Simulation summary

titanium tantalum molybdenum carbide (Ti₂TaMoC₄) (space group I4̄m2, #119), (100)-oriented surface by r2SCAN -> surface energy per unit area 1.6 J m⁻²